Simulation summary

According to r2SCAN meta-GGA, Ba2GeS4 (space group Pnma) has an incompressibility of 35 GPa.

According to vdW-DF3-opt2, the (01-13) surface of 1T-silicon ditelluride has a surface energy per unit area of 0.3 J/m².

According to optB86b-vdW, Zr2TaTe6 (space group C2/m) has a crystal density of 7.28 g/cm3, a formation energy ΔEcp relative to the most competing phases of 26 meV per atom and a DOS at EF of 0.45 per eV per atom.

According to r2SCAN meta-GGA, UPtAl (space group P-62m) has a formation energy of -0.9 eV per atom.